Formula & System & Functional & Remark & γ$_{DW}$ (shear, Frenkel-Kontorova) [eV/nm] & Tensile domain wall energy γ$_{DW}$ from the Frenkel-Kontorova model [eV/nm] & Width of a tensile domain wall in the Frenkel–Kontorova model [nm] \\
\hline
WSSe bilayer undergoing AbA BcB → AbA CaC interlayer sliding, layers Se-W-S (lower) and S-W-Se (upper) counted from the bottom & P$_{⊥}$ = 1 GPa, sites bottom → top, anions uppercase & DFT (LDA) & not checked against measurements & 1.305 & 2.048 & 5.06 \\